excess fluorine atom in a-Ta₅₀C₂₅N₂₅, ensemble average over cells
functional: DFT (r2SCAN)
remark: not checked against measurements; a site's energy may be too low, if the glass itself settled; a most stable site has a host atom moved to another place, and a lower one may have been missed; an unconverged hop may be higher; the glass itself settled at a site, which makes this unsure; a learned potential made the glass
quantum zero-point correction to the diffusion activation energy: 0.00 eV

an extra Cl atom in amorphous W2N, mean over cells
functional: DFT (r2SCAN)
remark: not checked against measurements; the glass itself settled at a site, which makes this unsure; a cell of the glass isn't fully settled; the settled glass's own saddles weren't calculated, which makes the barrier unsure; a most stable site has a host atom moved to another place, and a lower one may have been missed; an unconverged hop may be higher; the glass itself settled at a saddle, which makes this unsure; leaves out a cell with no converged saddle; a learned potential made the glass
quantum zero-point correction to the diffusion activation energy: 0.00 eV